Calculated properties

r2SCAN on r2SCAN+rVV10 geometries run on bare Ru(0001) slab, S atom (bonded to H and C, and to 2 Ru of the surface) of intact adsorbed PhSH, coverage 0.99 per nm² (remark: at best metastable, as a reacted form is lower) finished: ground-state Bader charge of S = -0.02 e, Bader charge of S with the core hole (hole charge included) = -0.21 e, ΔN_Bader of the adsorbate (core-hole state minus ground state, overestimates charge transfer) = 0.87
r2SCAN on r2SCAN+rVV10 geometries run on dehydrated amorphous SiO₂ with strained, exposed Si sites and 1.4 free OH/nm², S atom (bonded to H and C, and to Si of the surface) of intact adsorbed PhSH, coverage 0.69 per nm² (remark: one small patch, and a learned potential made the glass; the surface is metastable, as it has a lower form) finished: ground-state Bader charge of S = -0.06 e, Bader charge of S with the core hole (hole charge included) = -0.12 e, ΔN_Bader of the adsorbate (core-hole state minus ground state, overestimates charge transfer) = 0.18
r2SCAN on r2SCAN+rVV10 geometries run on bare Si(100) slab with p(2×2) dimer buckling, S atom (in OS; bonded to O, and to Si of the surface) of reacted SOCl2 (split into OS (on Si) and 2 × Cl (on Si)), coverage 0.85 per nm² (remark: other products may be lower; less sure, as electrons probably drifted into a level that the hole pulls down) finished: Bader charge of S with the core hole (hole charge included) = 0.03 e, ΔN_Bader of the adsorbate (core-hole state minus ground state, overestimates charge transfer) = 0.54
r²SCAN run on 2H-WS₂ (space group P6₃/mmc), carbon replacing sulfur, 2H polytype, at the measured lattice, charge -2, atom: S with 3 W at 2.42 to 2.43 Å and 1 C at 2.80 Å, 2.8 Å from the defect finished: ground-state Bader charge of S = -0.70 e, S Bader charge variation ΔQ with respect to the perfect lattice = -0.01 e
r2SCAN on r2SCAN+rVV10 geometries run on amorphous HfO₂ surface at a coverage of 6.7 OH per nm², S atom (in ClOS; bonded to O and Cl, and to O of the surface; accepting an H bond from O) of reacted SOCl2 (split into ClO2S (with O from the slab, on Hf) and Cl (on Hf)), coverage 0.84 per nm² (remark: one small patch, and a learned potential made the glass; other products may be lower; less sure, as electrons probably drifted into a level that the hole pulls down) finished: Bader charge of S with the core hole (hole charge included) = 1.81 e, ΔN_Bader of the adsorbate (core-hole state minus ground state, overestimates charge transfer) = 0.61
r2SCAN on r2SCAN+rVV10 geometries run on Ir(111), with a quarter layer of O in fcc hollows (2×2), S atom (bonded to 2 O, and to O of the surface) of intact adsorbed SO2, coverage 0.98 per nm² (remark: a bond of the surface opens) finished: ground-state Bader charge of S = 2.56 e, Bader charge of S with the core hole (hole charge included) = 1.90 e, ΔN_Bader of the adsorbate (core-hole state minus ground state, overestimates charge transfer) = 0.97
r²SCAN run on molybdenite (MoS₂) (space group P6₃/mmc), hydrogen-hydrogen pair (Hᵢ–Hᵢ), 2H polytype, at the measured lattice, charge 0 finished: average net Bader charge of 3 sulfur atoms at a distance of 2.4 Å from the defect centre = -0.62 e, average net Bader charge of 3 sulfur atoms at a distance of 2.5 Å from the defect centre = -0.62 e, average net Bader charge of 6 molybdenum atoms at a distance of 3.6 Å from the defect centre = 1.24 e, average net Bader charge of 2 sulfur atoms at a distance of 4.0 Å from the defect centre = -0.62 e, average net Bader charge of 6 molybdenum atoms at a distance of 4.8 Å from the defect centre = 1.24 e
r²SCAN run on Mo (space group Im-3m), S replacing Mo at the peak of the γ-surface path for a 1/2[1-11] displacement on (110) finished: Q_Bader(S), site nearest the fault plane = -1.09 e, dNN(S), site closest to fault plane = 2.551 Å, sulfur Bader net charge away from the fault (bulk-like site) = -1.06 e, nearest-neighbor distance of S far from the fault = 2.579 Å, V_rel (far from the fault) = -3.2 Å³